First-principles data

crystal, system, functional, remark, result
polar o-Hf₀.₅Zr₀.₅O₂ with 6.25% of the cations replaced by Ce, "(111)-oriented film, ε = +1% (biaxial), one Hf₁₅Zr₁₅Ce₂O₆₄ special quasirandom structure, monodomain, x1 along the long cell axis, x3 along P referenced to fluorite", LDA, not checked against measurements, piezoelectric modulus e33 -1.52 C/m²; piezoelectric modulus e31 -1.36 C/m²; piezoelectric modulus e32 -1.51 C/m²; piezoelectric modulus e15 -0.16 C/m²; piezoelectric modulus e24 0.76 C/m²
wurtzite GaN with Sc on 12.5% of the cation sites, "stress-free, one quasi-random Ga42Sc6N48 cell, single domain", r2SCAN+rVV10, not checked against measurements, "piezoelectric modulus e33 1.08 C/m²; piezoelectric modulus e31 -0.48 C/m²; piezoelectric modulus e15 -0.30 C/m²; effective piezoelectric stress coefficient e31,f of a clamped film -0.85 C/m²"
wurtzite AlN containing 33.3 at.% scandium relative to total cations, "(0001) monodomain film, in-plane biaxial strain +1%, a single quasi-random Al₃₂Sc₁₆N₄₈ configuration", r2SCAN+rVV10, not checked against measurements, "piezoelectric modulus e33 2.90 C/m²; piezoelectric modulus e31 -0.74 C/m²; piezoelectric modulus e15 -0.18 C/m²; effective piezoelectric stress coefficient e31,f of a clamped film -2.83 C/m²"
wurtzite Al₀.₇₅Sc₀.₂₅N in which Ca replaces 18.8% of the cations and 6.25% of the N sites are left vacant for charge compensation, "fully relaxed, single Al₂₇Sc₁₂Ca₉N₄₅ SQS, single domain", r2SCAN+rVV10, not checked against measurements, "piezoelectric modulus e33 2.76 C/m²; piezoelectric modulus e31 -0.47 C/m²; piezoelectric modulus e15 -0.20 C/m²; effective piezoelectric stress coefficient e31,f of a clamped film -2.47 C/m²"
wurtzite AlN co-doped with Be (12.5% of cation sites) and Sn (12.5% of cation sites), "fully relaxed, single Al₃₆Be₆Sn₆N₄₈ SQS, single domain", r2SCAN, not checked against measurements, "piezoelectric modulus e33 1.49 C/m²; piezoelectric modulus e31 -0.56 C/m²; piezoelectric modulus e15 -0.27 C/m²; effective piezoelectric stress coefficient e31,f of a clamped film -1.02 C/m²"
wurtzite GaN with Lu on 8.33% of the cation sites, "(0001) film at +1% biaxial strain, one quasi-random Ga44Lu4N48 cell, single domain", r2SCAN+rVV10, not checked against measurements, "piezoelectric modulus e33 1.22 C/m²; piezoelectric modulus e31 -0.41 C/m²; piezoelectric modulus e15 -0.24 C/m²; effective piezoelectric stress coefficient e31,f of a clamped film -0.80 C/m²"
Ba-doped polar orthorhombic Hf₀.₅Zr₀.₅O₂ (Pca2₁) with Ba on 3.12% of cation sites and charge-compensating vacancies on 1.56% of O sites, "(001)-oriented film, ε = 0% (biaxial), one Zr₁₆Hf₁₅BaO₆₃ special quasirandom structure, monodomain, x1 along the long cell axis, x3 along P referenced to fluorite", LDA, not checked against measurements, piezoelectric modulus e33 -1.65 C/m²; piezoelectric modulus e31 -1.19 C/m²; piezoelectric modulus e32 -1.69 C/m²; piezoelectric modulus e15 -0.17 C/m²; piezoelectric modulus e24 0.66 C/m²
wurtzite Ga0.75Sc0.25N with La on 8.33% of the cation sites, "stress-free, one quasi-random Ga32Sc12La4N48 cell, single domain", LDA, not checked against measurements, "piezoelectric modulus e33 2.03 C/m²; piezoelectric modulus e31 -0.57 C/m²; piezoelectric modulus e15 -0.41 C/m²; effective piezoelectric stress coefficient e31,f of a clamped film -1.63 C/m²"
wurtzite Al₀.₆₇Sc₀.₃₃N containing 8.33 at.% boron relative to total cations, "fully relaxed, single Al₂₈Sc₁₆B₄N₄₈ SQS, single domain", r2SCAN, not checked against measurements, "piezoelectric modulus e33 2.04 C/m²; piezoelectric modulus e31 -0.75 C/m²; piezoelectric modulus e15 -0.24 C/m²; effective piezoelectric stress coefficient e31,f of a clamped film -2.01 C/m²"
polar o-HfO₂ with 6.25% of the cations replaced by Te, "mechanically free, single Hf₃₀Te₂O₆₄ SQS, monodomain, long axis as 1, polarization as 3, sign of P taken from the fluorite reference", r2SCAN, not checked against measurements, piezoelectric modulus e33 -0.94 C/m²; piezoelectric modulus e31 -1.84 C/m²; piezoelectric modulus e32 -1.23 C/m²; piezoelectric modulus e15 -0.31 C/m²; piezoelectric modulus e24 0.61 C/m²
Gd-doped polar orthorhombic Hf₀.₅Zr₀.₅O₂ (Pca2₁) with Gd on 12.5% of cation sites and charge-compensating vacancies on 3.12% of O sites, "(001)-oriented film, ε = -2% (biaxial), one Hf₁₄Zr₁₄Gd₄O₆₂ special quasirandom structure, monodomain, x1 along the long cell axis, x3 along P referenced to fluorite", r2SCAN, not checked against measurements, piezoelectric modulus e33 -0.25 C/m²; piezoelectric modulus e31 0.06 C/m²; piezoelectric modulus e32 -1.28 C/m²; piezoelectric modulus e15 0.32 C/m²; piezoelectric modulus e24 0.83 C/m²
wurtzite GaN containing 4.17 at.% boron relative to total cations, "(0001) monodomain film, in-plane biaxial strain -1%, a single quasi-random Ga₄₆B₂N₄₈ configuration", LDA, not checked against measurements, "piezoelectric modulus e33 0.66 C/m²; piezoelectric modulus e31 -0.55 C/m²; piezoelectric modulus e15 -0.36 C/m²; effective piezoelectric stress coefficient e31,f of a clamped film -0.71 C/m²"
Ca-doped polar orthorhombic HfO₂ (Pca2₁) with Ca on 6.25% of cation sites and charge-compensating vacancies on 3.12% of O sites, "(001)-oriented film, ε = 0% (biaxial), one Hf₃₀Ca₂O₆₂ special quasirandom structure, monodomain, x1 along the long cell axis, x3 along P referenced to fluorite", r2SCAN, not checked against measurements, piezoelectric modulus e33 -1.06 C/m²; piezoelectric modulus e31 -1.38 C/m²; piezoelectric modulus e32 -1.40 C/m²; piezoelectric modulus e15 -0.25 C/m²; piezoelectric modulus e24 0.51 C/m²
wurtzite AlN with Gd on 25% of the cation sites, "stress-free, one quasi-random Al36Gd12N48 cell, single domain", HSE06, not checked against measurements, "piezoelectric modulus e33 1.71 C/m²; piezoelectric modulus e31 -0.72 C/m²; piezoelectric modulus e15 -0.43 C/m²; effective piezoelectric stress coefficient e31,f of a clamped film -1.45 C/m²"
charge-compensated Y/Gd co-doped polar orthorhombic ZrO₂ (Pca2_1) with Y on 6.25% and Gd on 6.25% of cation sites and vacancies on 3.12% of O sites, "mechanically free, single Zr₂₈Y₂Gd₂O₆₂ SQS, monodomain, long axis as 1, polarization as 3, sign of P taken from the fluorite reference", HSE06, not checked against measurements; a more distorted form of the stress-free polar phase is lower, piezoelectric modulus e33 -0.72 C/m²; piezoelectric modulus e31 -0.67 C/m²; piezoelectric modulus e32 -1.06 C/m²; piezoelectric modulus e15 -0.05 C/m²; piezoelectric modulus e24 0.71 C/m²
wurtzite GaN in which Be replaces 6.25% of the cations and 2.08% of the N sites are left vacant for charge compensation, "fully relaxed, single Ga₄₅Be₃N₄₇ SQS, single domain", r2SCAN+rVV10, not checked against measurements, "piezoelectric modulus e33 0.79 C/m²; piezoelectric modulus e31 -0.40 C/m²; piezoelectric modulus e15 -0.28 C/m²; effective piezoelectric stress coefficient e31,f of a clamped film -0.59 C/m²"